Computed values

compound & space group & case & theory & remark & result \\
\hline
Zn-doped monoclinic ZrO$_2$ (P21/c) with Zn on 3.12% of cation sites and charge-compensating vacancies on 1.56% of O sites & - & ε$_{xx}$ = ε$_{yy}$ = 0% referred to the polar phase's (001) plane, this phase's own lowest-energy orientation, one SQS realization, Zr$_{31}$ZnO$_{63}$ & PBEsol & not checked against measurements & ε$_r$^S (static, mean) 20.5; strain-clamped static relative permittivity normal to the film, longest cell axis out of plane and unique twofold axis in plane 17.2; direction-averaged optical permittivity 5.28; lowest eigenvalue of the clamped static dielectric tensor 16.9; intermediate principal value of the clamped static dielectric tensor 22.0; maximum principal value of the clamped static dielectric tensor (constant strain) 22.6 \\
reaction of H$_3$O⁺(aq) with the SiBN model cluster B(OH)$_2$-NHSiH$_3$ that hydrolyzes the B–N bond & - & with 3 extra explicit water molecules and 1 M etchant, via an associative route & ωB97M-V/C-PCM//B3LYP-D4 & this method missed its lab check & activation free energy at 25 °C (largest rise from the reactants or any earlier minimum) 48.4 kJ mol⁻¹; log₁₀(k$_{TST}$/s⁻¹) per bond (25 °C, [etchant] = 1 M) 4.3 \\
trigonal Ni$_2$Al$_3$ & P$\bar{3}$m1 & hydrogen diffusing interstitially, without tunneling correction, fastest direction, weak anisotropy & PBEsol + harmonic transition-state theory on rescaled r2SCAN geometries and vibrations & not checked against measurements & log10 of the diffusion coefficient in m²/s at 100 °C -14.4; log10 of the diffusion coefficient in m²/s at 400 °C -10.6; log10 of the diffusion coefficient in m²/s at 800 °C -8.9; diffusion E$_a$ (local Arrhenius slope, 400 °C) 0.64 eV; log₁₀ of the diffusivity prefactor in m²/s at 400 °C -5.9 \\
reaction tmeda* → CH3N(CH3)CH2CHN(CH3)CH3* + H* on Si-terminated NiSi2(111) & - & tmeda: tetramethylethylenediamine & optB88-vdW//rev-vdW-DF2 & not checked against measurements & reaction energy relative to isolated adsorbed species, without coadsorbate interactions 0.18 eV \\